Simulation summary

crystal  system  functional  remark  surface-normal component of the infrared intensity per cell [km/mol]
α-cristobalite SiO₂(101) with a single-silanol density of 4.9 nm⁻²  band of the rock of CH3 bonded to Si (the highest in wavenumber of 3 such; 3 modes per cell) at the reacting site before the step O-SiMe3* + AlCl3 → O-AlCl2* + SiMe3Cl (earlier: SiMe3(NMe2) binds at O-H and loses NMe2 as HNMe2), 1.6 nm² cell  rev-vdW-DF2  not checked against measurements  15
Si(100)-(2×1), with one H on each dimer atom  band of the antisymmetric Mo-Cl stretch of Cl bonded to Mo (mixed with the motion of the slab's own bonds; 2 modes per cell) at the reacting site after the step Si-H* + MoOCl4 → Si-MoOCl3* + HCl, 1.2 nm² cell  DFT-PBEsol  not checked against measurements; the product may have lower forms; less sure, as it couples to atoms that were held  2.2